Calculated properties

| formula | space group | case | method | remark | highest Γ-point phonon frequency [cm-1] |
|---|---|---|---|---|---|
| ordered In$_{0.5}$Al$_{0.5}$P$_{0.25}$As$_{0.75}$ | P-4m2, no. 115 | (110) in-plane biaxial strain of +2% | HSE | without LO-TO splitting | 374 |
| MgHgSi2As4 | I-4 | - | GGA-PBEsol | without LO-TO splitting | 383 |